According to r2SCAN+D3(BJ)-ATM+SOC, an Al-on-Si substitution (Al$_{\mathrm{Si}}$) (10-fold site) in orthorhombic MoSi$_2$ (space group Pnma, #62) (1/16 substitution) has a substitution energy of 0.5 eV.

At the SCAN+rVV10 level, a Gd-on-Sr substitution (Gd$_{\mathrm{Sr}}$) in scheelite-type SrMoO$_4$ (1/4 substitution) (remark: doubtful: it includes the strain energy of another functional's geometry) shows a substitution energy of 0.2 eV.

At the r²SCAN level, an Ag-on-Ti substitution (Ag$_{\mathrm{Ti}}$) in Cu3Au-type TiIr$_3$ (1/8 substitution) shows a substitution energy of 5.2 eV.

According to PBEsol, a Bi-on-Sb substitution (Bi$_{\mathrm{Sb}}$) (next to 4 Ga) in trigonal Ga$_2$AlSb$_3$ (space group P31m, #157) (1/18 substitution) has a substitution energy of 0.4 eV.